r2SCAN gives rhombohedral ScTiC2 in R-3m, no. 166 a bulk modulus K of 206 GPa.

r2SCAN predicts that HfMoO4(TeO3) in R3 has a mass density of 4.43 g/cm3, a ΔE vs. competing phases of 27 meV/atom and a cohesive energy of the solid of 5.69 eV/atom.

r2SCAN gives CsMnCrS2 in Cccm a largest local moment of 3.87 Bohr magnetons and a saturation magnetic polarisation J_s of 0.00 T.

PBEsol predicts that monoclinic CaLuPd6Ge in P2_1/m, no. 11 has a net spin moment of 0.00 μB per atom.